Simulation summary

| formula | space group | system | theory | remark | result |
|---|---|---|---|---|---|
| gaseous HfCp(OMe)3 | - | name: (cyclopentadienyl)trimethoxohafnium | G0W0@ωB97X-D3(BJ)//ωB97X-D3(BJ) | not checked against measurements | binding energy of occupied level 13 (counted from the highest, with levels of like energy grouped) 21.5 eV; binding energy of occupied level 14 (counted from the highest, with levels of like energy grouped) 22.7 eV; binding energy of occupied level 15 (counted from the highest, with levels of like energy grouped) 27.1 eV; binding energy of occupied level 16 (counted from the highest, with levels of like energy grouped) 29.6 eV |
| AlNb3 | Pm-3n | freestanding 1.09-nm-thick (111)-oriented thin film, 15-atomic-layer slab with two Al-terminated surfaces | RPBE on rescaled r2SCAN geometries | - | density of states at the Fermi level 0.919 states/(eV atom) |
| TaN | P-62m | vacancy-assisted gallium migration, substitutional on the Ta site, paired with V_Ta | PBEsol on r2SCAN geometries | not checked against measurements; may not be converged with the cell's size | solute-vacancy binding energy (positive if they attract) -0.31 eV |
| NH2NH on CH2CHCH2/Mo(321) at a precoverage of 2.7 CH2CHCH2/nm² | - | A = 1.11 nm² | r2SCAN+rVV10//rev-vdW-DF2 | the same calculation in rev-vdW-DF2 missed its lab check on clean surfaces | formation energy (against NH3(g) and H2(g)) 0.36 eV; change in adsorption energy from the clean surface (positive if weaker) 0.71 eV |